Calculated properties

Within PBEsol+D3(BJ), trigonal CdZn5S5Se (P3m1) is found to have a mh* (harmonic average over directions) of 0.428 m₀.
Within PBE, a sheet of SnCdS2 is found to have a mh* (harmonic average over directions) of 0.654 m₀.